LAK on r2SCAN geometries predicts that an O atom (bonded to 1 In, 2 Ga and 1 Zn; to 1 In, 1 Ga and 1 Zn without the defect; 2.60 Å from the defect) at an O vacancy holding one H (charge +1; as H on metal; the missing O was bonded to 3 Ga; nearest metals Ga at 1.6 Å, Ga at 2.1 Å, Ga at 2.7 Å, Ga at 2.8 Å and In at 3.3 Å) in a-InGaZnO<sub>4</sub> model prepared by cooling at 3 K/ps (remark: such values missed their lab check; a learned potential made the glass; includes a lasting rearrangement of the glass) has a ¹⁷O NMR quadrupolar coupling parameter C_Q of 3.79 MHz.